compound, symmetry, system, method, remark, result, experiment
KLiCu2Cl4 (potassium lithium copper chloride), I222, "(010) slab, d_slab = 11.0 Å", HISS, -, ionization energy 7.29 eV, -
Ba-Pd-Ga compound BaPdGa, P213, -, DFT (LDA), -, density of states within about 0.4 eV of the Fermi level 0.665 states/eV per atom, -
Hf6PtIn2, P-62m, "neutral Pt-on-In antisite, 27-atom cell, from the pure elements", hybrid DFT (HSE06), doubtful: it includes the strain energy of another functional's geometry, formation energy -1.32 eV, -
AgMnZrS4, Imma, -, PBEsol+DMFT, not the ground state, largest lasting moment of a d shell in the paramagnet 4.138 μB; largest instantaneous moment of a d shell 4.250 μB, -
Fe6Ga2B (iron gallium boride), P-62m, -, PET-OMat-S (machine-learned potential), -, bulk modulus 136 GPa, -
tin dioxide (SnO2), Pnma, "(100) slab, d_slab = 9.2 Å", DFT (r2SCAN), -, surface energy 0.95 J/m2, -
YNiSiN, P4/nmm, "(100) slab, d_slab = 7.2 Å", DFT (PBEsol), -, surface energy 1.87 J/m2, -
Sn3Si3N8, C2, "Al substituting for Si (site 2 of 2), 1 in 6", BEEF-vdW, -, net spin moment of the cell 0.999 μB; largest spin moment on one atom 0.117 μB, -
Cs2PoAt6, Fm-3m, "(111) slab, d_slab = 6.9 Å", optB88-vdW, doubtful: it includes the strain energy of another functional's geometry, surface energy 0.15 J/m2, -
Co2Ge, P4/nmm, -, OFR2, -, theoretical band gap 0.00 eV, "Co2Ge (hexagonal, P63/mmc): band gap = 0 eV (metallic, no gap)"
Sb2SSeI2, Pm, "sheet, 3 layers", HSE06+D3(BJ), -, theoretical band gap 1.39 eV, -
CoPTe, Pca21, -, GW (G0W0@r²SCAN), -, theoretical smallest direct gap 1.224 eV, -